{"compound": "monoclinic digallium pentatelluride", "space_group": "C2/m, no. 12", "method": "r2SCAN+rVV10", "square root of the a-axis mean-square displacement of Ga at 298 K [angstrom]": 0.132, "root-mean-square displacement of gallium atoms along b at 298 K [angstrom]": 0.120, "u_rms,∥c(Ga, 298 K) [angstrom]": 0.142, "square root of the a-axis mean-square displacement of Te at 298 K [angstrom]": 0.135, "root-mean-square displacement of tellurium atoms along b at 298 K [angstrom]": 0.120, "u_rms,∥c(Te, 298 K) [angstrom]": 0.136}
{"compound": "ZnC2O4", "space_group": "P21/c", "method": "DFT-r2SCAN", "square root of the a-axis mean-square displacement of O at 298 K [angstrom]": 0.077, "root-mean-square displacement of oxygen atoms along b at 298 K [angstrom]": 0.110, "u_rms,∥c(O, 298 K) [angstrom]": 0.110}
{"compound": "monoclinic Mg1 N5 O2 P3 Sr1", "space_group": "P21/c, no. 14", "method": "DFT-r2SCAN", "square root of the a-axis mean-square displacement of P at 298 K [angstrom]": 0.056, "root-mean-square displacement of phosphorus atoms along b at 298 K [angstrom]": 0.059, "u_rms,∥c(P, 298 K) [angstrom]": 0.060, "square root of the a-axis mean-square displacement of O at 298 K [angstrom]": 0.079, "root-mean-square displacement of oxygen atoms along b at 298 K [angstrom]": 0.077, "u_rms,∥c(O, 298 K) [angstrom]": 0.087}
{"compound": "monoclinic Cl8 Na2 Ti3", "space_group": "C2/m, no. 12", "method": "r2SCAN+U", "square root of the a-axis mean-square displacement of Na at 298 K [angstrom]": 0.167, "root-mean-square displacement of sodium atoms along b at 298 K [angstrom]": 0.167, "u_rms,∥c(Na, 298 K) [angstrom]": 0.156, "square root of the a-axis mean-square displacement of Ti at 298 K [angstrom]": 0.122, "root-mean-square displacement of titanium atoms along b at 298 K [angstrom]": 0.123, "u_rms,∥c(Ti, 298 K) [angstrom]": 0.126}